Simulation summary

r²SCAN predicts that Ti6CN5 (C2/m) has a phonon-limited resistivity at 300 K along the best direction in r2SCAN of 16.94 μΩ cm.